First-principles data

Rh_6 cluster on bare TaN(100) with a distorted cubic structure of the substrate, lowest form found, unreacted with the surface; r2SCAN+rVV10 (remark: this method missed its lab check; a larger cell may hold a lower, longer shape; rests on an intact structure that is metastable against reacting with the surface; the program warned about an electronic state; the slab's magnetism may be an artefact; a soft, vacancy-free slab, unlike the real crystal); energy to detach one atom as an isolated adatom 1.06 eV